Calculated properties

Q: What does detailed balance with unit sticking on r²SCAN+rVV10//rev-vdW-DF2 give for Ti(N(CH3)2)3Cp adsorbed on Al-terminated γ-TiAl(110) (remark: the same calculation in rev-vdW-DF2 missed its lab check on binding energies; the slab's lower magnetic state isn't used)?
A: The log10 of the desorption rate constant in s⁻¹ at 200 °C is 9.1, the log10 of the desorption rate constant in s⁻¹ at 300 °C is 11.0 and the log10 of the desorption rate constant in s⁻¹ at 400 °C is 12.3.

Q: What does HSE06 ΔSCF on r²SCAN geometries give for the B_C–F_C center in 4H-silicon carbide (4H polytype, charge 0, on the C site with 4 Si at 1.89 Å, atom: F with 2 Si at 1.78 to 1.79 Å, part of the defect) (remark: such values missed their lab check, which had only other elements)?
A: The F 1s XPS chemical shift vs. F on the C site (q = +1) is -0.35 eV.

Task: estimate the scalar-relativistic ωB97M-V result for an isolated neutral Mn–Cs atom pair (lowest state found, impact parameter b = 0, vs. Ecm) (remark: not checked against measurements).
Answer: distance of closest approach r0 at E = 1 eV 2.639 Å, distance of closest approach r0 at E = 3 eV 2.133 Å, distance of closest approach r0 at E = 10 eV 1.722 Å, distance of closest approach r0 at E = 30 eV 1.420 Å, distance of closest approach r0 at E = 100 eV 1.116 Å and distance of closest approach r0 at E = 300 eV 0.869 Å

Task: estimate the transition-state theory with Eckart tunneling on ωB97M-V//ωB97X-D3(BJ) result for the vapor-phase abstraction reaction of PtCl2(CO)2 with hydrogen atoms producing PtCl(CO)2 and HCl (remark: not checked against measurements; in ωB97M-V at 300 °C it's limited by collisions, so only an upper bound; overstated, as the saddle lies below the reactants; strong spin-orbit coupling is left out).
Answer: log10 k at 100 °C (high-pressure limit, k in cm³ molecule⁻¹ s⁻¹) -8.7, log10 k at 200 °C (high-pressure limit, k in cm³ molecule⁻¹ s⁻¹) -8.6, log10 k at 300 °C (high-pressure limit, k in cm³ molecule⁻¹ s⁻¹) -8.6 and log10 k at 400 °C (high-pressure limit, k in cm³ molecule⁻¹ s⁻¹) -8.5